Relaxed structures from a DFT study of the aqueous cleavage of the W-O bond of WO2(OH)-OWO2OH (a cluster model of WO3) by acid hydrolysis with H3O⁺; 4 further explicit waters, hydrolysis

They can include metastable forms and fragments. Learned potentials proposed many of the starting structures.

The reactants' complex (13 H, 12 O and 2 W atoms, charge +1, singlet), relaxed in B3LYP-D4 in a continuum of water:
27
pbc="F F F"
O 2.018 -1.61 0.91
W 1.393 -1.845 -0.692
O 2.331 -0.87 -1.803
O 1.54 -3.643 -1.217
O -0.341 -1.273 -0.722
W -1.874 -0.005 -0.808
O -2.955 -0.993 -1.723
O -1.142 1.052 -2.003
O -3.218 1.134 -0.051
O 1.352 1.528 -2.292
O -0.111 -0.877 2.594
O -0.619 1.092 0.781
O -2.277 -1.241 1.061
O 1.634 2.541 0.061
H 1.573 -4.363 -0.561
H -2.908 1.835 0.546
H 0.342 1.359 -2.263
H 1.785 0.623 -2.207
H 0.713 -1.257 2.225
H -0.031 -0.903 3.559
H 1.55 2.001 -1.41
H 0.177 1.599 0.499
H -0.348 0.546 1.557
H -3.069 -0.963 1.55
H -1.531 -1.254 1.72
H 2.443 2.28 0.532
H 1.572 3.506 0.155

The products' complex (13 H, 12 O and 2 W atoms, charge +1, singlet), relaxed in B3LYP-D4 in a continuum of water:
27
pbc="F F F"
O 1.22 1.488 -1.697
W 2.606 1.123 -0.668
O 3.957 2.088 -1.144
O 3.087 -0.662 -0.864
O 2.187 1.547 1.089
W -0.861 -0.541 2.298
O -0.277 1.094 1.834
O -2.341 -0.848 1.414
O -1.099 -0.684 4.171
O -2.486 0.146 -1.089
O 0.346 -1.722 1.814
O 0.996 -2.271 -0.716
O -1.028 2.164 -0.351
O -0.311 -0.67 -2.23
H 2.363 -1.363 -0.83
H -1.93 -0.402 4.591
H -3.348 0.163 -1.534
H -1.216 -0.43 -1.826
H -2.602 -0.298 -0.21
H -0.757 1.797 0.577
H 1.253 1.361 1.439
H 0.724 -2.173 0.238
H 1.034 -3.22 -0.912
H -0.212 2.052 -0.915
H -1.7 1.489 -0.705
H 0.256 0.149 -2.141
H 0.139 -1.379 -1.636

The products' complex (13 H, 12 O and 2 W atoms, charge +1, singlet), relaxed in B3LYP-D4 in a continuum of water:
27
pbc="F F F"
O 1.181 1.345 -1.861
W 2.596 1.059 -0.864
O 3.929 1.978 -1.467
O 3.054 -0.743 -0.943
O 2.258 1.614 0.884
W -0.864 -0.306 2.344
O -0.297 1.314 1.644
O 0.325 -1.512 1.945
O -1.143 -0.207 4.2
O -2.632 -0.047 -1.078
O -2.363 -0.741 1.587
O 0.95 -2.317 -0.578
O -1.183 2.266 -0.482
O -0.428 -0.781 -2.133
H 2.325 -1.426 -0.823
H -0.439 -0.432 4.835
H -3.465 -0.26 -1.527
H -1.342 -0.539 -1.724
H -2.7 -0.392 -0.159
H -0.714 1.751 0.766
H 1.339 1.497 1.259
H 0.701 -2.157 0.366
H 0.973 -3.278 -0.711
H -0.408 2.133 -1.067
H -1.834 1.594 -0.785
H 0.138 0.045 -2.101
H 0.041 -1.456 -1.527

The products' complex (13 H, 12 O and 2 W atoms, charge +1, singlet), relaxed in B3LYP-D4 in a continuum of water:
27
pbc="F F F"
O 0.038 0.354 2.214
W 1.64 -0.247 1.909
O 2.699 0.989 2.483
O 0.722 -1.877 0.716
O 1.9 -1.534 3.28
W -2.047 -0.147 -1.386
O -0.169 0.393 -1.696
O -2.365 -0.918 -2.899
O -3.881 0.255 -0.946
O -2.286 1.971 -2.293
O -1.677 -1.449 -0.277
O 3.384 -1.386 0.945
O 1.751 0.523 -0.061
O -1.743 1.279 0.404
H 1.259 -2.34 0.053
H -4.046 0.731 -0.117
H -1.65 2.244 -2.976
H -1.101 0.961 1.087
H -3.17 2.165 -2.648
H 0.952 0.463 -0.715
H 1.295 -2.293 3.338
H 4.051 -1.72 1.569
H 0.094 0.656 -2.592
H 2.157 1.401 -0.15
H 3.869 -0.918 0.245
H -1.482 2.186 0.178
H -0.195 -1.742 0.336

The reactants' complex (13 H, 12 O and 2 W atoms, charge +1, singlet), relaxed in B3LYP-D4 in a continuum of water:
27
pbc="F F F"
O 2.464 -2.953 -2.559
W 2.109 -1.653 -1.474
O 2.34 -2.223 0.157
O 3.293 -0.267 -1.853
O 0.335 -1.11 -1.692
W -0.931 0.28 -1.275
O -2.307 -0.252 -2.174
O -0.291 1.59 -2.198
O -2.191 1.556 -0.128
O -3.902 0.022 1.103
O 0.584 -1.2 2.021
O 0.418 0.913 0.387
O -1.515 -1.181 0.357
O 2.887 1.827 -0.295
H 3.264 0.546 -1.261
H -2.939 1.088 0.367
H -1.725 2.124 0.511
H -4.728 -0.191 0.638
H 1.301 -1.688 1.559
H 0.701 -1.338 2.973
H -4.16 0.238 2.014
H 0.564 0.272 1.128
H 1.303 1.282 0.131
H -2.387 -0.992 0.771
H -0.858 -1.316 1.088
H 3.476 1.944 0.468
H 2.897 2.679 -0.763

The reactants' complex (13 H, 12 O and 2 W atoms, charge +1, singlet), relaxed in B3LYP-D4 in a continuum of water:
27
pbc="F F F"
O 1.992 -1.24 -2.601
W 1.479 -1.264 -0.95
O 0.433 -2.664 -0.847
O 3.113 -1.947 -0.2
O 0.019 0.049 -1.048
W -1.746 0.593 -0.815
O -2.45 -0.136 -2.407
O -1.689 2.223 -1.332
O -3.363 0.681 0.193
O 1.105 2.629 0.843
O 1.052 -0.979 1.361
O -0.903 1.009 1.177
O -1.888 -1.553 0.031
O 2.495 0.701 -0.464
H 3.192 -2.056 0.761
H -3.607 0.033 0.874
H 0.885 3.407 0.304
H 1.559 2.974 1.63
H 0.831 -1.816 1.799
H 0.287 -0.385 1.518
H -2.556 -1.1 -2.487
H -0.157 1.692 1.134
H -1.539 1.304 1.851
H -1.161 -2.161 -0.251
H -2.725 -2.035 -0.063
H 1.992 1.421 -0.001
H 3.35 0.621 -0.011
